First-principles data

Cu substituting for Al at the Σ3 (112)[1-10] symmetric tilt grain boundary in CsCl-type NiAl, substituting on the most open Al site, one solute atom per 0.80 nm² / DFT-r2SCAN (remark: not checked against measurements) / energy of the segregated solute minus that of the solute on a substitutional site in bulk NiAl: 0.10 eV
Ni on the Al site at the coincidence interface between NiAl(110) and Si-terminated 3C-SiC(111), substituting on the most open Al site, one antisite atom per 1.16 nm², matched at 10:14 surface cells, rotated by 10.9°, SiC strained by 1.4% and -0.6% / DFT-r2SCAN (remark: not checked against measurements; an idealized interface, with no sites tried inside the SiC) / energy of the segregated solute minus that of the solute on a substitutional site in bulk NiAl: -0.37 eV